Simulation summary

Formula & System & Method & Remark & Effective CN of Si & Average bond length l$_{av}$ of Si [Å] & Effective CN of Hf & Average bond length l$_{av}$ of Hf [Å] & Effective CN of Sn & Average bond length l$_{av}$ of Sn [Å] \\
\hline
Si+Sn co-substituted HfO$_2$ with the tetragonal P42/nmc structure (cation-site fractions: 6.25% Si, 6.25% Sn) & fully relaxed, single Hf$_{28}$Si$_2$Sn$_2$O$_{64}$ SQS & r2SCAN+rVV10 & the tetragonal cell is distorted, and is tetragonal only on average & 4.0 & 1.657 & 6.3 & 2.118 & 6.2 & 2.091 \\